Simulation summary

At the PBEsol level, a Cl dopant on an O site in cassiterite (tin(IV) oxide) (in the q = +1 charge state) (remark: its small supercell probably lowers the symmetry) shows a minimum chlorine–tin separation within the combined coordination environment of Cl and its starting site of 2.37 Å, a k$_{stretch}$(Cl–Sn) for the Sn closest to Cl among those adjacent to it or to its initial site of 8.6 eV/Å², a d(Cl–Sn) for the 2nd–3rd closest Sn neighboring Cl or its starting site of 2.42 Å, a k$_{stretch}$(Cl–Sn) for the 2nd–3rd nearest Sn neighbouring Cl or its starting site of 7.2 eV/Å², a minimum chlorine–oxygen separation within the combined coordination environment of Cl and its starting site of 2.76 Å and a k$_{stretch}$(Cl–O) for the O closest to Cl among those adjacent to it or to its initial site of 3.7 eV/Å².